AgBr (space group P63mc), at 3 GPa / GLLB-SC / average electron effective mass 0.22 m0; vs experimental value: AgBr (Fm-3m) at ambient pressure: electron mass = 0.29 m_e